DFT results

At the r²SCAN+rVV10//rev-vdW-DF2 level, the reaction Rh(EtCp)(cod)* + O* → Rh(cyclo[C(CHCH3)CHCHCHCH])(cod)* + OH* on Rh(100) (cod: 1,5-cyclooctadiene) (remark: this method puts whole depositions too far uphill; an adsorbed state has a lower form, perhaps behind a barrier; an adsorbate's ring lies on the surface, and has nearly left its metal) shows a surface reaction energy ΔE, each adsorbate in its own cell of -2.35 eV.

According to rev-vdW-DF2, the reaction Zr(CH3O)(MeCp)2(CH3)* → Zr(CH3O)(MeCp)2* + CH3* on Al-terminated D023-ZrAl3(110) (remark: this method puts whole depositions too far uphill) has a surface reaction energy ΔE, each adsorbate in its own cell of -0.73 eV.

According to r²SCAN+rVV10//rev-vdW-DF2, the reaction Hf(Cp)* → Hf(cyclo[CCHCHCHCH])* + H* on Hf/N-terminated HfN(100) (remark: this method puts whole depositions too far uphill) has a surface reaction energy ΔE, each adsorbate in its own cell of -0.31 eV.

According to rev-vdW-DF2, the reaction SiO* → O* + Si* on Si-terminated tetragonal MoSi2(112) precovered with 14.5 O per nm² (1.24 nm² cell) (remark: not checked against measurements; the surface itself rearranges; the layer rearranges into a higher form than its reference, and a lower one may exist; the layer has a lower arrangement that the search missed; may include a further rebuilding of the surface) has a surface reaction energy ΔE, each adsorbate in its own cell of 0.05 eV.

At the RPBE//r²SCAN+rVV10 level, the etch step (*N)2SiF2 + FNO(g) → (*N)SiF3 + *N(NO) (FNO breaking the Si-N back bond; once the site has reacted with 1 HF; the site also has a dative bond to *NH2) on β-phase Si3N4 (0001) surface functionalized with fluorine at 6.0 atoms/nm² and NH at 6.0 groups/nm² (periodic slab with a lateral area of 1.50 nm²) (remark: not checked against measurements; other bonds change too) shows an energy of reaction from isolated reactants to product at the most favorable site sampled of -0.08 eV.

According to optB88-vdW//rev-vdW-DF2, the elementary step CH3N* + * → CH2N* + H* on NiAl(100) with Al termination (remark: not checked against measurements) has a surface reaction energy ΔE, each adsorbate in its own cell of -0.06 eV.

According to r²SCAN+rVV10, the reaction Cl* + H* → HCl(g) (recombinative desorption) at the two atoms of the upper terrace's last dimer (Si-Cl and Ge-H) on otherwise hydrogen-covered silicon (001)-(2×1) surface with SB steps in the rebonded configuration (4.73 nm² slab cell) (remark: not checked against measurements) has an energy of reaction to the separated products of 2.64 eV, an energy of reaction to the adsorbed products (desorption not included) of 2.37 eV and an energy required to desorb the gaseous product of 0.27 eV.

According to r²SCAN+rVV10//rev-vdW-DF2, the reaction Cu(cyclo[CH2CH2CHCHCH2CHCHCH])(hfac)* → Cu(hfac)* + cyclo[CH2CH2CHCHCH2CHCHCH]* on Al/Cu-terminated θ-CuAl2(101) (hfac: hexafluoroacetylacetonate) (remark: this method puts whole depositions too far uphill; a bond is so stretched that an adsorbate may be little more than its pieces) has a surface reaction energy ΔE, each adsorbate in its own cell of -0.49 eV.

According to rev-vdW-DF2//r²SCAN+rVV10, the reaction O-InMe2* + H2O2 → O-InMe(OMe)* + H2O (oxidant's insertion; following O-H* + InMe3 → O-InMe2* + CH4; the grafted In is bonded to one O and one OH of the surface) on hydroxylated (111) surface of bixbyite-type In2O3, bearing 3.4 bridging OH groups per square nanometre (1.78 nm² slab cell) (remark: not checked against measurements; other bonds change too) has a reaction energy ΔE, separated reactants → separated products of -2.71 eV, a reaction energy ΔE, separated reactants → adsorbed products (before desorption) of -3.52 eV and an energy required to desorb the gaseous product of 0.81 eV.

According to r²SCAN+rVV10//rev-vdW-DF2, the formation of Ir(acac)2* + acac* from Ir(acac)3* on Ir(100) (acac: acetylacetonate) (remark: this method puts whole depositions too far uphill) has a surface reaction energy ΔE, each adsorbate in its own cell of -2.56 eV.

According to rev-vdW-DF2 on r²SCAN+rVV10 geometries, the reaction Si-O + H2S → Si-SH + H-O of one molecule with one Si-O bond in amorphous SiOCN with 11% H (modelled as Si40O40N18C10H14) (at one 1.62 Å bond picked as typical, with the attacked Si bonded to 3 O and 1 N, and the leaving O to 2 Si at an angle of 120° to the bond) (remark: the same calculation in r2SCAN+rVV10 missed its lab check on reaction energies; the glass is a bond-switching model; the attacked bond doesn't fully break) has a reaction energy relative to the gas-phase molecule and the pristine glass (negative = exothermic) of 1.83 eV.

At the optB88-vdW//rev-vdW-DF2 level, the dissociation of adsorbed O3 into adsorbed O2 and O on PF3-precovered Ru(0001) (2.9 PF3 per nm²) (simulation cell of 1.02 nm² in the surface plane) (remark: not checked against measurements; an adsorbed state may be short-lived; only a state on top of the layer, and a chemisorbed one may have been missed; it may split as it lands) shows a surface reaction energy ΔE, each adsorbate in its own cell of -6.48 eV.